First-principles data

Compound	Space group	Method	Result
RuNiSc2	P4/mmm, no. 123	DFT (r2SCAN)	elastic constant (C11) 250 GPa; elastic constant (C12) 81.8 GPa; elastic constant (C13) 73.5 GPa; elastic constant (C33) 237 GPa; elastic constant (C44) 52.4 GPa; elastic constant (C66) 57.3 GPa
Mg12Ba2Ge7	P-3, no. 147	DFT (r2SCAN)	elastic constant (C15) 3.8 GPa
AuP2	Cmmm, no. 65	DFT (r2SCAN)	elastic constant (C44) 9.7 GPa; elastic constant (C55) 10.8 GPa; elastic constant (C66) 5.7 GPa
Sc2TiCo3	Cmmm	DFT (r2SCAN)	elastic constant (C11) 220 GPa; elastic constant (C12) 74.0 GPa; elastic constant (C13) 61.5 GPa; elastic constant (C22) 217 GPa; elastic constant (C23) 65.7 GPa; elastic constant (C33) 227 GPa